DFT results

[r2SCAN meta-GGA] Ge1 N2 O1 Si1 [P2₁]: switching energy barrier ΔE (upper limit) = 323 meV/atom, intrinsic coercive field E_c (upper bound) = 246 MV/cm, nonpolar reference energy per atom above the polar state = 323 meV/atom